Computed values

Task: estimate the r²SCAN result for Zn-substituted InAlP2 (P-4m2, 3.12% of Al atoms replaced, dopant density 3.4×10²⁰ cm⁻³) (ordered alloy, periodic neutral dopants on -42m-symmetry sites, pristine r2SCAN cell) (remark: not checked against measurements).
Answer: average bond length around Zn 2.392 Å, off-site displacement of the zinc atom 0.00 Å and average nearest-neighbor distance of the replaced atom in the undoped crystal 2.389 Å